r²SCAN predicts that In(SH)S in No. 31 has an ion-clamped dielectric constant of 5.50, a frequency of the lowest-lying optic mode at the zone centre of 56 1/cm, a highest Γ-point phonon frequency including LO–TO splitting of 2415 1/cm and a mean wavenumber of the polar vibrational modes of 135 1/cm.
r²SCAN predicts that Na3YF6 in Fm-3m has an ion-clamped dielectric constant of 1.87.
r²SCAN predicts that cubic ZnIn2S4 has an ion-clamped dielectric constant of 6.51. In the lab, ZnIn2S4 (layered) shows an electronic permittivity of 6 (in the basal plane, 300 K, infrared).
r²SCAN gives Rb2Pb2Si4O11 in P-1 an ion-clamped dielectric constant of 2.89, a frequency of the lowest-lying optic mode at the zone centre of -61 1/cm and a highest Γ-point phonon frequency including LO–TO splitting of 1173 1/cm.
r²SCAN gives LiTaOCl4 in No. 12 an ion-clamped dielectric constant of 3.92.
r²SCAN predicts that half-Heusler TiIrAs in No. 216 has an ion-clamped dielectric constant of 16.94, a lowest optical phonon frequency of 200 1/cm, a highest Γ-point phonon frequency including LO–TO splitting of 289 1/cm, a largest principal refractive index of 4.12 and an average Born effective charge of Ir of -5.14 e.
PBEsol predicts that CsKLa2O4 in Pm has an ion-clamped dielectric constant of 3.99, a frequency of the lowest-lying optic mode at the zone centre of 48 1/cm, a highest Γ-point phonon frequency including LO–TO splitting of 475 1/cm, a phonon contribution to the static relative permittivity of 16.1 and a mean wavenumber of the polar vibrational modes of 152 1/cm.
r²SCAN gives Pb(SCN)Cl in No. 2 an ion-clamped dielectric constant of 4.55, a frequency of the lowest-lying optic mode at the zone centre of 35 1/cm and a highest Γ-point phonon frequency including LO–TO splitting of 2100 1/cm.
PBE predicts that NaBiF4 in P4/mmm has an ion-clamped dielectric constant of 2.78, a frequency of the lowest-lying optic mode at the zone centre of 68 1/cm, a highest Γ-point phonon frequency including LO–TO splitting of 396 1/cm and a ν(Na) with the other atoms fixed of 158 1/cm.
r²SCAN gives NbO2F in P4/mmm an ion-clamped dielectric constant of 4.95, a lowest optical phonon frequency of -286 1/cm, a highest Γ-point phonon frequency including LO–TO splitting of 932 1/cm, a largest principal refractive index of 2.46 and a largest principal component of the Born dynamical charge on niobium of 11.22 e.
r²SCAN gives KLiBeF4 in No. 173 an ion-clamped dielectric constant of 1.80.
r²SCAN gives HoOI in No. 129 an ion-clamped dielectric constant of 4.42.
r²SCAN predicts that CsNi2Se3 in No. 166 has an ion-clamped dielectric constant of 12.53.
r²SCAN predicts that Lu3In3SiF22 in No. 225 has an ion-clamped dielectric constant of 2.00, a frequency of the lowest-lying optic mode at the zone centre of -31 1/cm and a highest Γ-point phonon frequency including LO–TO splitting of 747 1/cm.
r²SCAN predicts that MgIn2Se4 in No. 2 has an ion-clamped dielectric constant of 6.01, a frequency of the lowest-lying optic mode at the zone centre of 27 1/cm and a highest Γ-point phonon frequency including LO–TO splitting of 310 1/cm.
r²SCAN predicts that LaBi2O4I in No. 123 has an ion-clamped dielectric constant of 6.10.